First-principles data

* monoclinic BaCoO4Pt (space group #11): r2SCAN+U net spin moment 0.00 μB/atom